LAK on r2SCAN geometries run on amorphous In-Ga mixed oxide with a molar In-to-Ga ratio of 2:1, O atom (bonded to 4 In; 3.52 Å from the defect) at an O vacancy holding one H (charge +1; as H on metal; the missing O was bonded to 2 In and 1 Ga; nearest metals Ga at 1.9 Å, In at 2.1 Å, In at 2.7 Å, In at 3.3 Å and In at 3.5 Å) (remark: such values missed their lab check; a learned potential made the glass) finished: ¹⁷O C_Q = -2.48 MHz
r2SCAN+rVV10 run on surface-hydroxylated α-Al2O3(0001) with bridge-bonded OH at an areal density of 15.3 nm⁻², band of the rock of CH3 bonded to Si (4 modes per cell) at the reacting site after the step O-H* + SiMe2(NMe2)2 → O-SiMe2(NMe2)* + HNMe2, 1.4 nm² supercell (remark: such values missed their lab check in r2SCAN+rVV10; the product may have lower forms) finished: intensity-weighted centroid of the harmonic frequencies = 803 cm-1, harmonic freq. (deuterated, H → D) = 689 cm-1